{"formula": "FeNi₅O₆", "sg": "#12", "case": "+2% biaxial strain in the (001) plane, other dimensions held", "xc": "SevenNet-0 (machine-learned potential)", "remark": "not the ground state", "total energy per atom referenced to zero strain [meV per atom]": 7.459, "direction-averaged in-plane stress σip (positive for tension) [GPa]": 6.305}
{"formula": "AgI-IV", "case": "+3% biaxial strain in the (001) plane", "xc": "r2SCAN0", "theoretical direct gap Eg,dir [eV]": 3.227, "lab value": "unstrained AgI (wurtzite, P63mc): band gap = 2.8 eV (300 K)"}
{"formula": "InTe", "sg": "P63/mmc", "xc": "DFT-LDA", "heat of formation [eV per atom]": -0.32, "lab value": "InTe (I4/mcm): formation enthalpy = -17.2 kcal/mol (298 K)"}
{"formula": "Ga2Al2B3As7", "sg": "I-4m2", "case": "at 10 GPa", "xc": "GGA-PBEsol", "directional harmonic mean hole mass ⟨1/mh*⟩⁻¹ [m_e]": 0.207}
{"formula": "Mg2GeHfO6", "sg": "Cc", "xc": "r²SCAN", "ρ_calc [g/cc]": 5.197, "mean nearest-neighbor separation [Å]": 1.862, "lattice parameter a [Å]": 11.09, "cell length b [Å]": 9.028, "length of lattice vector c [Å]": 5.573, "cell angle beta (conventional cell) [degrees]": 114.9}
{"formula": "Pb2Pd3Ga", "sg": "R-3m", "xc": "PET-MAD-S 1.6 (machine-learned potential)", "Hill-averaged shear modulus GH [GPa]": 20.88, "Young's modulus E in the Hill approximation [GPa]": 58.58, "elastic stiffness coefficient c11 [GPa]": 135.2, "elastic stiffness coefficient c12 [GPa]": 74.99, "elastic stiffness coefficient c13 [GPa]": 78.02, "elastic stiffness coefficient c33 [GPa]": 181.2}
{"formula": "ordered W₀.₂₅Mo₀.₇₅Co", "sg": "#187", "xc": "MACE-MPA-0 (machine-learned potential)", "volume per atom [A^3/atom]": 13.2}
{"formula": "TaWTe₄", "sg": "#187", "xc": "optB88-vdW", "heat of formation [eV per atom]": -0.19}
{"formula": "Pb₃HfNb₂O₉", "sg": "#65", "xc": "GGA-PBEsol", "DOS near EF (about ±0.4 eV) [states/eV per atom]": 0.309}
{"formula": "Hf₂ZrTiN₄", "sg": "#160", "case": "+1% uniaxial strain along [11-20]", "xc": "GGA-PBEsol", "volume per atom [A^3/atom]": 11.0}
{"formula": "AlGa3N4", "sg": "Imm2", "xc": "PBE+D3(BJ)", "ρ_calc [g/cc]": 4.877, "mean nearest-neighbor separation [Å]": 1.848, "lattice parameter a [Å]": 3.208, "cell length b [Å]": 11.23, "length of lattice vector c [Å]": 5.524, "Ga-site bond length averaged over the 3 nearest neighbours [Å]": 1.862}
{"formula": "Ga3P2As", "sg": "P3m1", "case": "on the lattice of Al3P2As", "xc": "DFT-LDA", "lowest zone-centre optic mode frequency (negative when imaginary) [cm-1]": 63.53}